Crystal & Space group & System & Theory & Theoretical band gap [eV] \\
\hline
wurtsalt ZnZrN2 & P3m1 & (11-20) surface, 8.2 Å film & DFT-HSE06 & 3.21 \\